DFT results

PBEsol predicts that a FeGe₂(110) slab in I4/mcm has a surface energy of 1.38 J/m².
r²SCAN predicts that Ba2FeN in I4/mcm has a formation energy of -0.39 eV per atom.
r²SCAN+rVV10 gives ScInHfS5 in I41md a net magnetic moment of 0.00 μB per atom.
r²SCAN predicts that Mg3Mn2Ge2Te7 in P3m1 has a volume of 31.4 Å³ per atom.
r²SCAN gives Al₂Hf₃N₅ in P3m1 a density of 9.79 g/cm³, an energy above competing phases of 21 meV/atom, a cohesive energy of 6.80 eV/atom and a states at Fermi level of 0.07 per eV per atom.
r²SCAN predicts that Fe9B in P63/mmc has a bulk modulus of 191 GPa.
r²SCAN gives CaCdO₂ in P4/mmm a net magnetic moment of 0.00 μB per atom.
r²SCAN+rVV10 gives BiScO₂ in P3̄ a volume of 16.9 Å³ per atom.
r²SCAN predicts that Ga₂IrO₅ in P2₁/c has a volume of 10.0 Å³ per atom.
r²SCAN+rVV10 predicts that a MgPdTe(210) slab in F4̄3m has a surface energy of 0.88 J/m².
r²SCAN gives Mn2ZnGaGe2 in P4mm a bulk modulus of 73 GPa.
r²SCAN+rVV10 predicts that a MnTe(111) slab in F4̄3m (remark: may be polar) has a surface energy of 0.58 J/m².